First-principles data

| compound | space group | case | theory | remark | result |
|---|---|---|---|---|---|
| hcp Ru | P63/mmc | (10-11) top surface, current in that plane and perpendicular to [-12-10], single crystal with fully diffuse surfaces | r²SCAN + a Boltzmann size-effect model | - | thin-film resistivity at 295 K (5 nm thick) 10.9 μΩ cm; thin-film resistivity at 295 K (10 nm thick) 8.35 μΩ cm; thin-film resistivity at 295 K (20 nm thick) 7.03 μΩ cm |
| hexagonal close-packed Zn | - | (0001)-oriented single crystal, current in the (0001) plane at 90° to [11-20], completely diffuse boundary scattering at the surfaces | r²SCAN + a Boltzmann size-effect model | - | thin-film resistivity at 295 K (5 nm thick) 12.8 μΩ cm; thin-film resistivity at 295 K (10 nm thick) 10.1 μΩ cm; thin-film resistivity at 295 K (20 nm thick) 8.56 μΩ cm |
| Ti3B4 | Immm, No. 71 | (101)-oriented single crystal, current in the (101) plane at 90° to [010], completely diffuse boundary scattering at the surfaces | r²SCAN + a Boltzmann size-effect model | not checked against measurements; its bulk resistivity comes from a calculation that missed its lab check | thin-film resistivity at 295 K (5 nm thick) 45.5 μΩ cm; thin-film resistivity at 295 K (10 nm thick) 32.6 μΩ cm; thin-film resistivity at 295 K (20 nm thick) 25.6 μΩ cm |
| Cu2As | P4/nmm, No. 129 | (001)-oriented single crystal, current direction [100], completely diffuse boundary scattering at the surfaces | r²SCAN + a Boltzmann size-effect model | not checked against measurements; its bulk resistivity comes from a calculation that missed its lab check | thin-film resistivity at 295 K (5 nm thick) 18.8 μΩ cm; thin-film resistivity at 295 K (10 nm thick) 15.6 μΩ cm; thin-film resistivity at 295 K (20 nm thick) 13.8 μΩ cm |
| body-centered cubic W | - | single-crystalline, specularity parameter p = 0, average over crystal orientations | PBEsol + a Boltzmann size-effect model | - | thin-film resistivity at 295 K (5 nm thick) 12.5 μΩ cm; thin-film resistivity at 295 K (10 nm thick) 8.93 μΩ cm; thin-film resistivity at 295 K (20 nm thick) 6.98 μΩ cm; thin-film resistivity at 295 K (50 nm thick) 5.77 μΩ cm |
| D022 Al3Ti | I4/mmm, No. 139 | D0_22 structure, (100) single crystal, transport along [010], fully diffuse surface scattering (p = 0) | r²SCAN + a Boltzmann size-effect model | not checked against measurements; its bulk resistivity comes from a calculation that missed its lab check | thin-film resistivity at 295 K (5 nm thick) 28.3 μΩ cm; thin-film resistivity at 295 K (10 nm thick) 19.3 μΩ cm; thin-film resistivity at 295 K (20 nm thick) 14.2 μΩ cm |
| C14 ScOs2 | - | single-crystalline, specularity parameter p = 0, average over crystal orientations | r²SCAN + spin-orbit coupling + a Boltzmann size-effect model | not checked against measurements; its bulk resistivity comes from a calculation that missed its lab check; the mean free path is too short for Boltzmann transport to be reliable | thin-film resistivity at 295 K (5 nm thick) 137 μΩ cm; thin-film resistivity at 295 K (10 nm thick) 129 μΩ cm; thin-film resistivity at 295 K (20 nm thick) 126 μΩ cm; thin-film resistivity at 295 K (50 nm thick) 124 μΩ cm |
| TiSi2-type TiGe2 | - | (111) top surface, current along [1-10], single crystal, fully diffuse surfaces, axes chosen so that a < b < c | r²SCAN + a Boltzmann size-effect model | not checked against measurements; its bulk resistivity comes from a calculation that missed its lab check | thin-film resistivity at 295 K (5 nm thick) 28.1 μΩ cm; thin-film resistivity at 295 K (10 nm thick) 21.4 μΩ cm; thin-film resistivity at 295 K (20 nm thick) 17.7 μΩ cm |
| LiRuIn2 | Fm-3m, No. 225 | single-crystalline, specularity parameter p = 0, average over crystal orientations | RPBE + a Boltzmann size-effect model | not checked against measurements; its bulk resistivity comes from a calculation that missed its lab check | thin-film resistivity at 295 K (5 nm thick) 21.8 μΩ cm; thin-film resistivity at 295 K (10 nm thick) 16.9 μΩ cm; thin-film resistivity at 295 K (20 nm thick) 14.3 μΩ cm; thin-film resistivity at 295 K (50 nm thick) 12.8 μΩ cm |
| Li2IrIn | F-43m | (001) top surface, current along [110], single crystal with fully diffuse surfaces | r²SCAN + a Boltzmann size-effect model | not checked against measurements; its bulk resistivity comes from a calculation that missed its lab check | thin-film resistivity at 295 K (5 nm thick) 19.8 μΩ cm; thin-film resistivity at 295 K (10 nm thick) 14.3 μΩ cm; thin-film resistivity at 295 K (20 nm thick) 11.0 μΩ cm |
| half-Heusler MgAuSn | F-43m, No. 216 | single-crystalline, specularity parameter p = 0, average over crystal orientations | RPBE + a Boltzmann size-effect model | not checked against measurements; its bulk resistivity comes from a calculation that missed its lab check | thin-film resistivity at 295 K (5 nm thick) 21.2 μΩ cm; thin-film resistivity at 295 K (10 nm thick) 15.5 μΩ cm; thin-film resistivity at 295 K (20 nm thick) 12.4 μΩ cm; thin-film resistivity at 295 K (50 nm thick) 10.4 μΩ cm |
| CaCu4In | F-43m | averaged over orientations, single crystal with fully diffuse surfaces | RPBE + a Boltzmann size-effect model | not checked against measurements; its bulk resistivity comes from a calculation that missed its lab check | thin-film resistivity at 295 K (5 nm thick) 27.4 μΩ cm; thin-film resistivity at 295 K (10 nm thick) 21.3 μΩ cm; thin-film resistivity at 295 K (20 nm thick) 18.1 μΩ cm; thin-film resistivity at 295 K (50 nm thick) 16.3 μΩ cm |
| YCo2B2 | I4/mmm, No. 139 | (100)-oriented single crystal, current in the (100) plane at 90° to [010], completely diffuse boundary scattering at the surfaces | r²SCAN + a Boltzmann size-effect model | not checked against measurements; its bulk resistivity comes from a calculation that missed its lab check | thin-film resistivity at 295 K (5 nm thick) 16.9 μΩ cm; thin-film resistivity at 295 K (10 nm thick) 13.6 μΩ cm; thin-film resistivity at 295 K (20 nm thick) 11.6 μΩ cm |
| LaNi2Si | R-3m, No. 166 | (10-10)-oriented single crystal, current in the (10-10) plane at 90° to [-12-10], completely diffuse boundary scattering at the surfaces | r²SCAN + a Boltzmann size-effect model | not checked against measurements; its bulk resistivity comes from a calculation that missed its lab check | thin-film resistivity at 295 K (5 nm thick) 70.7 μΩ cm; thin-film resistivity at 295 K (10 nm thick) 59.1 μΩ cm; thin-film resistivity at 295 K (20 nm thick) 52.5 μΩ cm |
| YPd2Si2 | I4/mmm, No. 139 | (111)-oriented single crystal, current direction [1-10], completely diffuse boundary scattering at the surfaces | r²SCAN + a Boltzmann size-effect model | not checked against measurements; its bulk resistivity comes from a calculation that missed its lab check | thin-film resistivity at 295 K (5 nm thick) 32.3 μΩ cm; thin-film resistivity at 295 K (10 nm thick) 26.6 μΩ cm; thin-film resistivity at 295 K (20 nm thick) 23.5 μΩ cm |
| YCu2Si2 | I4/mmm, No. 139 | (100)-oriented single crystal, current direction [010], completely diffuse boundary scattering at the surfaces | r²SCAN + a Boltzmann size-effect model | not checked against measurements; its bulk resistivity comes from a calculation that missed its lab check | thin-film resistivity at 295 K (5 nm thick) 30.6 μΩ cm; thin-film resistivity at 295 K (10 nm thick) 21.0 μΩ cm; thin-film resistivity at 295 K (20 nm thick) 15.5 μΩ cm |
| B19 MoIr | Pmma, No. 51 | (110)-oriented single crystal, current in the (110) plane at 90° to [001], completely diffuse boundary scattering at the surfaces | r²SCAN + a Boltzmann size-effect model | not checked against measurements; its bulk resistivity comes from a calculation that missed its lab check; the phonons aren't converged | thin-film resistivity at 295 K (5 nm thick) 18.5 μΩ cm; thin-film resistivity at 295 K (10 nm thick) 14.8 μΩ cm; thin-film resistivity at 295 K (20 nm thick) 12.9 μΩ cm |
| L12 LaSn3 | Pm-3m, No. 221 | (001)-oriented single crystal, current in the (001) plane at 90° to [100], completely diffuse boundary scattering at the surfaces | r²SCAN + a Boltzmann size-effect model | not checked against measurements; its bulk resistivity comes from a calculation that missed its lab check; the lattice has imaginary phonons at 295 K in one or more functionals | thin-film resistivity at 295 K (5 nm thick) 37.0 μΩ cm; thin-film resistivity at 295 K (10 nm thick) 31.7 μΩ cm; thin-film resistivity at 295 K (20 nm thick) 29.1 μΩ cm |
| Ta2Be | I4/mcm | (110) top surface, current along [001], single crystal with fully diffuse surfaces | r²SCAN + a Boltzmann size-effect model | not checked against measurements; its bulk resistivity comes from a calculation that missed its lab check | thin-film resistivity at 295 K (5 nm thick) 29.4 μΩ cm; thin-film resistivity at 295 K (10 nm thick) 26.0 μΩ cm; thin-film resistivity at 295 K (20 nm thick) 24.3 μΩ cm |
| Zr2Si | I4/mcm, No. 140 | single-crystalline, specularity parameter p = 0, average over crystal orientations | RPBE + a Boltzmann size-effect model | not checked against measurements; its bulk resistivity comes from a calculation that missed its lab check | thin-film resistivity at 295 K (5 nm thick) 49.2 μΩ cm; thin-film resistivity at 295 K (10 nm thick) 38.1 μΩ cm; thin-film resistivity at 295 K (20 nm thick) 32.2 μΩ cm; thin-film resistivity at 295 K (50 nm thick) 28.8 μΩ cm |
| CaF2-type CoSi2 | - | single-crystalline, specularity parameter p = 0, average over crystal orientations | r²SCAN + a Boltzmann size-effect model | not checked against measurements; its bulk resistivity comes from a calculation that missed its lab check | thin-film resistivity at 295 K (5 nm thick) 17.6 μΩ cm; thin-film resistivity at 295 K (10 nm thick) 13.3 μΩ cm; thin-film resistivity at 295 K (20 nm thick) 10.9 μΩ cm; thin-film resistivity at 295 K (50 nm thick) 9.56 μΩ cm |
| B19 AuCd | Pmma | averaged over orientations, single crystal with fully diffuse surfaces | RPBE + a Boltzmann size-effect model | not checked against measurements; its bulk resistivity comes from a calculation that missed its lab check | thin-film resistivity at 295 K (5 nm thick) 19.7 μΩ cm; thin-film resistivity at 295 K (10 nm thick) 15.2 μΩ cm; thin-film resistivity at 295 K (20 nm thick) 12.8 μΩ cm; thin-film resistivity at 295 K (50 nm thick) 11.4 μΩ cm |
| L12 ScPd3 | Pm-3m | averaged over orientations, single crystal with fully diffuse surfaces | r²SCAN + a Boltzmann size-effect model | not checked against measurements; its bulk resistivity comes from a calculation that missed its lab check | thin-film resistivity at 295 K (5 nm thick) 25.9 μΩ cm; thin-film resistivity at 295 K (10 nm thick) 19.0 μΩ cm; thin-film resistivity at 295 K (20 nm thick) 15.2 μΩ cm; thin-film resistivity at 295 K (50 nm thick) 12.7 μΩ cm |
| AuGa2 | Fm-3m | (110) top surface, current along [1-10], single crystal with fully diffuse surfaces | r²SCAN + a Boltzmann size-effect model | not checked against measurements; its bulk resistivity comes from a calculation that missed its lab check | thin-film resistivity at 295 K (5 nm thick) 19.7 μΩ cm; thin-film resistivity at 295 K (10 nm thick) 15.1 μΩ cm; thin-film resistivity at 295 K (20 nm thick) 12.6 μΩ cm |